* interstitial Li in amorphous Zr2Al2O7, in charge state 0, mean value across supercells: r2SCAN+rVV10 on r2SCAN geometries (remark: not checked against measurements; a learned potential made the glass; a lower path may be missing; charge or spin leaves the guest in some cells) barrier to migrate 10 Å from its lowest site 1.99 eV
* interstitial Li in amorphous Al3O3N, in charge state +1, mean value across supercells: HSE06 on r2SCAN geometries (remark: not checked against measurements; a learned potential made the glass) barrier to migrate 10 Å from its lowest site 2.04 eV
* interstitial Ag in amorphous SiO2, in charge state 0, mean value across supercells: r2SCAN+rVV10 on r2SCAN geometries (remark: not checked against measurements; a learned potential made the glass) barrier to migrate 10 Å from its lowest site 0.67 eV
* interstitial Mo solute atom in hydrogen-containing amorphous silicon nitride (SiN:H, 20% H), in charge state +1, mean value across supercells: DD-PBE0 on r2SCAN geometries (remark: not checked against measurements; the glass is a bond-switching model; an electronic state is unsure; a lower path may be missing; a saddle is unconfirmed) barrier to migrate 10 Å from its lowest site 2.91 eV